| Formula | System | Theory | Remark | Parent bulk phase energy with the monoclinic (P21/c) bulk set to zero [meV per cation] |
|---|---|---|---|---|
| freestanding (001)-oriented tetragonal Hf0.5Zr0.5O2 (P42/nmc) thin film with a thickness of 6 cation layers | indices based on a 3.6 × 3.6 × 5.2 Å unit cell, layered Hf/Zr ordering, 1 adsorbed NH3 per face, 26 Å² surface cell | HSE06 on r2SCAN+rVV10 geometries | not checked against measurements | 124.3 |
| freestanding (100)-oriented tetragonal ZrO2 (P42/nmc) thin film with a thickness of 8 cation layers | indices referred to a 3.6 × 3.6 × 5.2 Å cell, 1 × (2 N substituting for 3 O) per 37 Å² surface cell on each side | LDA on r2SCAN+rVV10 geometries | not checked against measurements | 54.7 |
| suspended 5-cation-layer-thick membrane cut parallel to the (101) plane of polar orthorhombic HfO2 (Pmn2_1) | indexing cell: 3.4 × 5.1 × 3.8 Å, surfaces: bare, face naming: by as-cut polarization | r2SCAN on r2SCAN+rVV10 geometries | not checked against measurements | 125.0 |